* bare (110) face of molybdenum, inhibitor layer of p-toluidine (bound by toluidine → C7H8N* + ½ H2), supercell area of 1.54 nm²: r²SCAN+rVV10 (remark: this method missed its lab check on layers' densities and losses) reaction energy per added molecule (from 0 to 0.7 per nm²) -3.72 eV, reaction energy per added molecule (from 0.7 to 1.3 per nm²) -3.34 eV, reaction energy per added molecule (from 1.3 to 2 per nm²) -2.45 eV, reaction energy per added molecule (from 2 to 2.6 per nm²) 0.68 eV
* bare monoclinic WO3(001), ordered monolayer of the phosphonic acid C12H24F3O3P (R-PO(OH)2 → RPO3H* + H*, R = 12,12,12-trifluorododecyl, H* on a surface anion): r²SCAN+rVV10 on rev-vdW-DF2 geometries (remark: not checked against measurements; a small difference, which magnifies errors; at one density or more, protons moved, so the layer isn't quite the equation's product) reaction energy per added molecule (on going from 1.84 to 3.69 per nm², negative if favourable) -3.1 eV
* methylated amorphous SiO2 (a model of SiOCH), with 2.8 Si-CH3 and 1.4 OH per nm², inhibitor layer of CF3COOH (bound by CF3COOH + OH* → C2O2F3* + H2O), 1.45 nm² cell: r²SCAN+rVV10 (remark: this method missed its lab check on layers' densities and losses; another form might fill its gaps; one patch of a glass that a learned potential made; the slab may have a lower form; this layer may not form) reaction energy per added molecule (from 0 to 0.7 per nm²) -0.03 eV, reaction energy per added molecule (from 0.7 to 1.4 per nm²) 0.85 eV
* amorphous HfO2 with 6.7 OH/nm², inhibitor layer of pyrrole (bound by pyrrole + OH* → C4H4N* + H2O), supercell area of 1.19 nm²: r²SCAN+rVV10 (remark: this method missed its lab check on layers' densities and losses; one patch of a glass that a learned potential made; the full layer is unfavourable at 200 °C and 100 Pa) reaction energy per added molecule (from 2.5 to 3.3 per nm²) 0.51 eV, reaction energy per added molecule (from 3.3 to 4.2 per nm²) 1.24 eV
* bare (110) face of tungsten, inhibitor layer of acetylacetone (enol) (bound by Hacac → C5H7O2* + ½ H2), supercell area of 1.48 nm²: r²SCAN+rVV10 (remark: this method missed its lab check on layers' densities and losses; this form may be reached only by further steps) reaction energy per added molecule (from 0 to 0.7 per nm²) -3.42 eV, reaction energy per added molecule (from 0.7 to 1.3 per nm²) -3.41 eV, reaction energy per added molecule (from 1.3 to 2 per nm²) -3.60 eV, reaction energy per added molecule (from 2 to 2.7 per nm²) -2.60 eV, reaction energy per added molecule (from 2.7 to 3.4 per nm²) -0.14 eV
* bare (0001) face of ruthenium, inhibitor layer of CF3COOH (bound by CF3COOH → C2O2F3* + ½ H2), supercell area of 1.57 nm²: r²SCAN+rVV10 (remark: this method missed its lab check on layers' densities and losses) reaction energy per added molecule (from 0 to 0.6 per nm²) -1.59 eV, reaction energy per added molecule (from 0.6 to 1.3 per nm²) -1.76 eV, reaction energy per added molecule (from 1.3 to 1.9 per nm²) -1.93 eV, reaction energy per added molecule (from 1.9 to 2.5 per nm²) -1.82 eV, reaction energy per added molecule (from 2.5 to 3.8 per nm²) -1.87 eV, reaction energy per added molecule (from 3.8 to 4.4 per nm²) -1.89 eV
* bare TiN(100), ordered monolayer of the sulfonic acid C12H26O3S (R-SO3H → RSO3* + ½ H2, R = dodecyl): r²SCAN+rVV10 on rev-vdW-DF2 geometries (remark: not checked against measurements; a small difference, which magnifies errors) reaction energy per added molecule (on going from 3.20 to 3.74 per nm², negative if favourable) -3.6 eV, reaction energy per added molecule (on going from 3.74 to 4.48 per nm², negative if favourable) -4.2 eV
* bare anatase TiO2(101), ordered monolayer of the phosphonic acid C2H7O3P (R-PO(OH)2 → RPO3H* + H*, R = ethyl, H* on a surface anion): rev-vdW-DF2 (remark: not checked against measurements; a small difference, which magnifies errors) reaction energy per added molecule (on going from 2.58 to 3.45 per nm², negative if favourable) -2.2 eV
* bare Cu(111), ordered monolayer of the carboxylic acid C13H10O2 (R-COOH → RCOO* + ½ H2, R = biphenyl-4-yl): optB88-vdW on rev-vdW-DF2 geometries (remark: not checked against measurements; a small difference, which magnifies errors) reaction energy per added molecule (on going from 3.64 to 4.55 per nm², negative if favourable) -2.1 eV, reaction energy per added molecule (on going from 4.55 to 5.21 per nm², negative if favourable) -0.6 eV
* amorphous Al2O3 with 7.2 OH/nm², inhibitor layer of butanal (bound by butanal → C4H8O*), supercell area of 1.11 nm²: HSE06-D3(BJ)//r²SCAN+rVV10 (remark: r2SCAN+rVV10 missed its lab check on layers' densities and losses; one patch of a glass that a learned potential made; the slab has a lower form; this layer may not form) reaction energy per added molecule (from 0 to 0.9 per nm²) -0.81 eV, reaction energy per added molecule (from 0.9 to 1.8 per nm²) -0.85 eV, reaction energy per added molecule (from 1.8 to 2.7 per nm²) -0.38 eV, reaction energy per added molecule (from 2.7 to 3.6 per nm²) -0.88 eV, reaction energy per added molecule (from 3.6 to 4.5 per nm²) -1.16 eV, reaction energy per added molecule (from 4.5 to 5.4 per nm²) 0.80 eV
* ZrO2(-111) (monoclinic, clean surface), ordered monolayer of the alcohol C18H38O (R-OH → RO* + H*, R = octadecyl, H* on a surface anion): optB88-vdW on rev-vdW-DF2 geometries (remark: not checked against measurements; a small difference, which magnifies errors; at one density or more, protons moved, so the layer isn't quite the equation's product) reaction energy per added molecule (on going from 2.25 to 4.51 per nm², negative if favourable) -3.3 eV
* native copper oxide modeled as Cu2O(100) with 5.6 bridging OH nm⁻², inhibitor layer of 3-hexyne (bound by hexyne + H* → C6H11*), supercell area of 1.43 nm²: rev-vdW-DF2//r²SCAN+rVV10 (remark: r2SCAN+rVV10 missed its lab check on layers' densities and losses; this layer may not form) reaction energy per added molecule (from 0 to 0.7 per nm²) -1.53 eV, reaction energy per added molecule (from 0.7 to 1.4 per nm²) -1.64 eV, reaction energy per added molecule (from 1.4 to 2.1 per nm²) -1.61 eV, reaction energy per added molecule (from 2.1 to 2.8 per nm²) -1.52 eV, reaction energy per added molecule (from 2.8 to 3.5 per nm²) -0.50 eV
* bare Rh(111), ordered monolayer of the thiol C8H18S (R-SH → RS* + ½ H2, R = octyl): r²SCAN+rVV10 on rev-vdW-DF2 geometries (remark: not checked against measurements; a small difference, which magnifies errors) reaction energy per added molecule (on going from 4.02 to 4.60 per nm², negative if favourable) -2.2 eV, reaction energy per added molecule (on going from 4.60 to 5.36 per nm², negative if favourable) -1.6 eV
* bare Co(0001), ordered monolayer of the thiol C8H18S (R-SH → RS* + ½ H2, R = octyl): BEEF-vdW on rev-vdW-DF2 geometries (remark: not checked against measurements; a small difference, which magnifies errors) reaction energy per added molecule (on going from 3.81 to 4.76 per nm², negative if favourable) -1.4 eV, reaction energy per added molecule (on going from 4.76 to 5.44 per nm², negative if favourable) -1.8 eV
* amorphous Si3N4 with surface densities of 4.3 NH2 and 4.3 NH per nm², inhibitor layer of butanethiol (bound by BuSH + NH2* → C4H9S* + NH3), supercell area of 1.16 nm²: rev-vdW-DF2//r²SCAN+rVV10 (remark: r2SCAN+rVV10 missed its lab check on layers' densities and losses; one patch of a glass that a learned potential made; the slab has a lower form; this layer may not form) reaction energy per added molecule (from 0 to 0.9 per nm²) -0.37 eV, reaction energy per added molecule (from 0.9 to 1.7 per nm²) -0.38 eV, reaction energy per added molecule (from 1.7 to 2.6 per nm²) -0.41 eV, reaction energy per added molecule (from 2.6 to 3.4 per nm²) 0.04 eV